First-principles data

CH3NH* → CH2NH* + H* on Mo(111) by r²SCAN+rVV10//rev-vdW-DF2 (remark: the same calculation in rev-vdW-DF2 missed its lab check) → transition-state energy relative to the adsorbed reactant 0.69 eV
the reaction NH3* → NH2* + H* on Ru(10-11) by r²SCAN+rVV10//rev-vdW-DF2 (remark: the same calculation in rev-vdW-DF2 missed its lab check) → transition-state energy relative to the adsorbed reactant 0.86 eV, transition-state energy relative to the gas-phase reactant -0.46 eV